Computed values

HgBeTe2 [I-42d] by r2SCAN+rVV10 → phonon cut-off frequency ν<sub>max</sub> 458 1/cm, average phonon frequency ⟨ω⟩ 177 1/cm, θ<sub>D</sub> (from mean phonon frequency) 340 K, maximum phonon gap 242 1/cm, energy of zero-point lattice vibrations 33.0 meV atom⁻¹, constant-volume specific heat capacity at 298 K 0.196 J/g·K
Ag3NSeO3 [R3c] by DFT-r2SCAN → maximum longitudinal piezoelectric coefficient e<sub>33</sub>* 0.80 C m⁻², longitudinal d<sub>max</sub> 18.6 pC/N, maximum shear piezoelectric coefficient d 21.0 pC/N, absolute value of the hydrostatic piezoelectric modulus d<sub>h</sub> 9.1 pC/N, highest longitudinal piezoelectric coefficient g 173 mV m/N, (k_t²)_max 9.5 %
monoclinic Bi<sub>2</sub>Ti<sub>2</sub>O<sub>7</sub> [C2/m, No. 12], mobile electrons by r2SCAN+SOC → largest ratio of power factor to scattering time at 300 K with a thermopower of at least 100 μV/K in magnitude 6.3 ×10¹⁰ W/(m K² s)
MgGaRhO4 [Imma] by r2SCAN+SOC (remark: The undoped crystal's own electrons and holes change the coefficient by 10 μV/K or more up to 10¹⁸ per cm³ at 900 K, and the second set's often at heavier doping and lower temperature too. Those values hang on the gap, and on giving electrons and holes the same relaxation time. r2SCAN usually makes a gap too narrow. HSE06 gives these bands a gap of 2.60 eV) → S<sub>undoped</sub>(600 K) with DOS scattering -885 μV K⁻¹, S<sub>undoped</sub>(900 K) with DOS scattering -600 μV K⁻¹